KNaLiP7 in P212121 | r2SCAN | formation energy from the elements -0.42 eV/atom
tetragonal MgZn4S5 (magnesium zinc sulfide) in I-4, tetragonal | r2SCAN+rVV10 | formation energy from the elements -1.10 eV/atom
orthorhombic MoRe4B3 (molybdenum rhenium boride) in Cmcm, orthorhombic | r2SCAN | formation energy from the elements -0.25 eV/atom
Cu4Hg2Zn in R-3 | r2SCAN | formation energy from the elements 0.09 eV/atom
ZnBeTe2 in R3m | r2SCAN | formation energy from the elements -0.49 eV/atom
tetragonal Ag2Hg5GeS8 in I-4m2, tetragonal | r2SCAN+rVV10 | formation energy from the elements -0.19 eV/atom
trigonal Sc3BN in P-3m1, trigonal | r2SCAN | formation energy from the elements -1.12 eV/atom
hexagonal Li3O(NO3) in P63/mmc, hexagonal | r2SCAN+rVV10 | formation energy from the elements -1.35 eV/atom
monoclinic In3GaSeS3 in Pm, monoclinic | r2SCAN+rVV10 | formation energy from the elements -0.67 eV/atom
Hf2TiPt3Zn3 in Pnma | r2SCAN | formation energy from the elements -0.78 eV/atom
trigonal Nb6V4O11 (niobium vanadium oxide) in P-3m1, trigonal | r2SCAN+U | formation energy from the elements -2.29 eV/atom
orthorhombic MnPtO4 (manganese platinum oxide) in P21212, orthorhombic | r2SCAN+U | formation energy from the elements -1.25 eV/atom
monoclinic Be2Mn2Al3Rh5Se16 in P2, monoclinic | r2SCAN | formation energy from the elements -0.76 eV/atom
cubic Ti4ON3 in Pm-3m, cubic | r2SCAN | formation energy from the elements -2.10 eV/atom
Bi2NiO6 in Pbcn | r2SCAN+U | formation energy from the elements -1.02 eV/atom
Ca5Sm2Rh in C2/m | r2SCAN | formation energy from the elements -0.21 eV/atom
triclinic Mn4Ti3Ge5O20 in P-1, triclinic | r2SCAN+U | formation energy from the elements -2.33 eV/atom
TaGeAs in P4/nmm | PBEsol | formation energy from the elements -0.43 eV/atom
rhombohedral Zn3BeSi2O8 in R3, rhombohedral | r2SCAN | formation energy from the elements -2.44 eV/atom
β-tin monosulfide | HSE06+D3 | formation energy from the elements -0.52 eV/atom [expt.: SnS (Pnma): formation enthalpy = -100 kJ/mol (298 K)]
hexagonal YMgSi (yttrium magnesium silicide) in P63/mmc, hexagonal | r2SCAN | formation energy from the elements -0.49 eV/atom
trigonal Y2NCl2 in P-3m1, trigonal | r2SCAN+D4 | formation energy from the elements -2.31 eV/atom
monoclinic lutetium pyrosilicate in P21/c, monoclinic | r2SCAN | formation energy from the elements -3.48 eV/atom
VMnFe2 in Fm-3m | r2SCAN | formation energy from the elements -0.01 eV/atom